Simulation summary

| formula | case | theory | remark | result |
|---|---|---|---|---|
| free-standing (110) slab of nonpolar orthorhombic (Pbcn) ZrO2 with 2 cation layers | indexed on a 5.0 × 5.6 × 5.2 Å cell, bare, held to its symmetry | HSE06 on r2SCAN+rVV10 geometries | not checked against measurements; the Pbcn crystal isn't quite a minimum; keeps its phase only while its symmetry is held; the k-mesh can miss a band edge | electron affinity from the bulk CBM, averaged over both surfaces 1.15 eV |
| amorphous Ta2O5 with 4.7 OH per nm² | reaction O-[C4H12NSi]* + HfCl4 → O-HfCl3* + [C4H12NSi]Cl at a full inhibitor layer of bis(dimethylamino)dimethylsilane (bound by SiMe2(NMe2)2 + H* → SiC4H12N* + C2H7N; 3.1 per nm²), less one molecule per cell,, 1.27 nm² cell | ωB97M-V//r2SCAN+rVV10 | not checked against measurements; one patch of a glass that a learned potential made; the slab has a lower form | TS energy relative to separated reactants 0.42 eV; E(adsorbed products) − E(separated reactants) -0.84 eV |
| zinc blende Ge0.5Si0.5 | substitutional B impurity at the Ge site, ordered model, charge -1, no free-carrier scattering | r2SCAN + T-matrix and Boltzmann transport | this method missed its lab check on dopants that give free carriers; the real, disordered material conducts heat much less well | κL at room temperature with 1 × 10¹⁷ defects/cm³ 128 W/m-K; phonon thermal conductivity at room temperature and a defect density of 1 × 10¹⁸ cm⁻³ 127 W/m-K; lattice heat conductivity for 1 × 10¹⁹ defects per cubic centimeter at room temperature 117 W/m-K; phonon thermal conductivity at room temperature and a defect density of 1 × 10²⁰ cm⁻³ 76.5 W/m-K; 300 K lattice thermal conductivity at a defect density of 1E21 cm-3 29.5 W/m-K |
| bare Mo(110) slab | N atom (bonded to 2 C and Hf, and to Mo of the surface; one of 3 alike) of intact adsorbed Hf(NMe2)4, coverage 0.89 per nm² | r2SCAN ΔSCF on r2SCAN+rVV10 geometries | its lab check passed, but had no case like this | EB(N 1s) (EF = 0, calibrated to one experimental line) 398.73 eV |
| amorphous InGaZnO4 of low density (5.53 g/cm³) | H atom (neighbours Ga at 1.64 Å (which has 3 O), Zn at 1.74 Å (4 O); nearest O at 2.54 and 2.68 Å) at an O vacancy holding two H (charge +2; as one H on metal and a hydroxyl; the missing O was bonded to 1 Ga and 2 Zn; nearest metals Ga at 2.1 Å, Zn at 2.2 Å, Zn at 2.5 Å, Zn at 3.3 Å and Ga at 3.9 Å) | HSE06 on r2SCAN geometries | such values missed their lab check, which had only other elements; a learned potential made the glass | ²H QCC (C_Q) 0.079 MHz; η (EFG) 0.27 |
| amorphous SiO2 surface with an OH density of 4.1 nm⁻² | reaction O-[C2H6ClSi]* + HfCl4 → O-HfCl3* + [C2H6ClSi]Cl at a full inhibitor layer of dichlorodimethylsilane (bound by SiMe2Cl2 + H* → SiC2H6Cl* + HCl; 2.8 per nm²), 1.45 nm² cell | HSE06-D3(BJ)//r2SCAN+rVV10 | not checked against measurements; one patch of a glass that a learned potential made; the slab has a lower form | TS energy relative to separated reactants 1.39 eV; activation barrier from the adsorbed state 2.02 eV; E(adsorbed products) − E(separated reactants) 0.01 eV; ΔE_rxn (separated reactants → separated products) 0.27 eV |
| Ru(0001) (clean surface) | pentakis(dimethylamido)tantalum adsorbed on a full inhibitor layer of (dimethylamino)trimethylsilane (bound by SiMe3(NMe2) → SiC5H14N* + ½ H2; 1.9 per nm²), less one molecule per cell,, 1.57 nm² cell, gas at 10 Pa | transition-state theory on optB88-vdW//r2SCAN+rVV10 | not checked against measurements; with estimated vibrations | base-10 logarithm of the equilibrium fractional coverage of the intact adsorbate at 250 °C, without reactions -1.7 |
| gaseous Cu(NMe2) | name: (dimethylamido)copper | r2SCAN-D4//ωB97X-D3(BJ) | not checked against measurements; a structure keeps a stray imaginary mode | adiabatic ionisation potential (AIP) 6.74 eV |
| wurtzite ZnO alloyed with Mn at 8.33% of the cation sites | stress-free, one quasi-random Zn44Mn4O48 cell | LDA | not checked against measurements | lattice parameter a 3.194 Å; c-axis lattice constant 5.169 Å |
| CH3CH dissociation into CH3 and CH on the Si-terminated (011) surface of PtSi (lattice axes b < a < c) | - | RPBE//rev-vdW-DF2 | not checked against measurements; the surface itself rearranges | reaction energy with each species adsorbed separately -0.08 eV |
| HBr on hydroxyl-covered wurtzite ZnO(0001), bridging OH density 5.6 nm⁻² | coverage 0.92 per nm², intact | r2SCAN+rVV10 | the slab has an unscreened polarization field; at best metastable, as a reacted form is lower in r2SCAN+rVV10; a bond of the surface opens | net Bader charge of the adsorbate -0.01 e; VL shift upon adsorption 0.28 eV |
| bare β-Si3N4(0001) | C atom (bonded to H and 2 C, and to Si of the surface; C-C 1.47 to 1.57 Å, C-surface Si 1.95 Å) of intact adsorbed aniline, coverage 0.67 per nm² | r2SCAN on r2SCAN+rVV10 geometries | the surface is metastable, as it has a lower form | initial-state Bader charge of C (no core hole) -0.56 e; net Bader charge of the core-ionized carbon atom, core-hole charge included -1.32 e; adsorbate Bader electron gain in the core-hole state (overstates charge transfer) 0.42 |
| the gas-phase reaction HfI4 + SiH(NH2)3 → HfHI3 + SiI(NH2)3 | second reactant: a molecular model of a hydride on nitride; surface modeled: silicon nitride | transition-state theory with Eckart tunneling on ωB97M-V//ωB97X-D3(BJ) | not checked against measurements; in ωB97M-V at 300 °C it's limited by the products' separation, so only an upper bound; another of the model's groups binds in the highest saddle, which may lie too low; overstated, as the saddle lies below the reactants | log10 rate constant (cm3 molecule-1 s-1, 100 °C, high-P limit) -20.7; log10 rate constant (cm3 molecule-1 s-1, 200 °C, high-P limit) -17.9; log10 rate constant (cm3 molecule-1 s-1, 300 °C, high-P limit) -16.3; log10 rate constant (cm3 molecule-1 s-1, 400 °C, high-P limit) -15.7 |
| one Sr atom on freestanding single-layer graphene hosting a DV(555-777) defect | where it lands | r2SCAN+rVV10 | this method missed its lab check | atom-to-midplane distance of the sheet 2.07 Å |
| splitting of surface-bound SiH2F into surface-bound SiH2 and one fluorine adatom on the molybdenum/silicon-terminated (110) face of tetragonal MoSi2 | - | optB88-vdW//rev-vdW-DF2 | not checked against measurements | reaction energy with each species adsorbed separately 0.15 eV |
| absorbed moisture (a single H2O, molecular or as two -OH groups) in amorphous indium-gallium-zinc oxide with a metal atom ratio of 3:1:2 | at a site beside a void where it rests at charge 0 as two hydroxyls, with O bonded to Zn at 1.90 Å, Zn at 1.96 Å, and O bonded to Zn at 1.93 Å, Zn at 2.04 Å, Zn at 2.13 Å | DD-PBE0 | a learned potential made the glass; not checked against measurements, and a related check on crystals missed; one site in one model; includes a lasting rearrangement of the glass | E_2OH − E_molecule -1.26 eV |
| charge-compensated Mo-doped polar orthorhombic HfO2 (Pca2_1) with Mo on 12.5% and vacancies on 6.25% of the cation sites | stress-free, one quasi-random Hf26Mo4O64 cell | PBEsol | not checked against measurements; uncertain, as one strain is very soft | isotropic aggregate bulk modulus, (KV + KR)/2 142 GPa; modulus of rigidity (Hill average) 74 GPa |
| bare (100) face of TiN | O atom (bonded to H and O; donating an H bond to N) of intact adsorbed H2O2, coverage 0.86 per nm² | RPBE ΔSCF on r2SCAN+rVV10 geometries | not checked against measurements; at best metastable, as a reacted form is lower | O 1s core-level shift (CLS) referenced to gas-phase H2O2 (O bonded to H and O) after addition of the adsorbate-free substrate's work function -6.08 eV |
| hexagonal gallium nitride | W interstitial, net spin 0 μB at charge +4 and 1 μB at charge +3, in a metastable form at charge +3 | r2SCAN | the carrier changes its orbital on the way; such barriers missed their lab check, and real ones can be far lower | Marcus electron-capture barrier, q = +4 0.16 eV; classical hole trapping barrier from configuration-coordinate potential energy curves, defect charge +3 before capture 0.00 eV; Marcus-theory energy barrier to hole capture, initial charge +3 0.00 eV |
| 7.6×10²⁰ cm⁻³ Sb-doped SiC (polytype 3C, F-43m, Si-site dopant fraction 1.56%) | periodic array of neutral dopants, at the undoped r2SCAN lattice, no spin-orbit coupling | r2SCAN | the same calculation in HSE06 missed its lab check | theoretical Δ(EC − EV) of the pristine host with the same density n of jellium-compensated electrons -0.006 eV; optical effective mass m*_opt of the dopant-free host with as many extra electrons and a uniform neutralizing background 0.343 m_e; unscreened plasma energy ħω_p of the undoped host at the same electron density in jellium 1.74 eV |
| amorphous oxide with a metal composition of In:Ga:Zn = 3:1:1 | O atom (bonded to 3 In and 1 Zn; 3.87 Å from the defect) at an O vacancy holding two H (charge +2; as one H on metal and a hydroxyl; the missing O was bonded to 1 In and 3 Zn; nearest metals In at 2.0 Å, Zn at 2.1 Å, Zn at 2.3 Å, Zn at 2.8 Å and Zn at 3.1 Å) | LAK on r2SCAN geometries | such values missed their lab check; a learned potential made the glass | ¹⁷O quadrupolar coupling constant C_Q -2.90 MHz |
| WCl6 adsorbed at the fluorinated (0001) face of α-Al2O3, 15.3 bridging F per square nanometre | coverage 0.73 per nm², intact | r2SCAN+rVV10 | - | substrate deformation energy E_def,sub 0.00 eV; ΔE_def of the adsorbate 0.00 eV; interaction energy between the deformed adsorbate and the deformed surface -0.38 eV; Ec^nl contribution to E_ads -0.31 eV |
| ligand-exchange equilibrium [Si(OH)4] + C6H8O7 ⇌ [Si(C6H6O7)(OH)2(H2O)] + H2O in water | ligand, in any protonation state: citrate | ωB97M-V/SMD//B3LYP-D4 with no outer waters | not checked against measurements, and ωB97M-V/SMD's mean absolute error on binding constants is 8.1 log units | log Keq at 25 °C -3.4; standard reaction Gibbs energy at 25 °C 19.7 kJ/mol |
| SiF⁺ formation from gaseous SiHF⁺ by neutral loss of H | - | ωB97M-V//ωB97X-D3(BJ) | not checked against measurements | D(0 K) 0.90 eV |